First-principles data

We ran LDA (VWN) on Hf4FeGa in P4/mcc and found that its calculated band gap is 0.00 eV. We ran HSE on Ni<sub>2</sub>Co<sub>2</sub>RuSi<sub>10</sub> in R3m (P = 12 GPa) and found that its calculated band gap is 0.00 eV.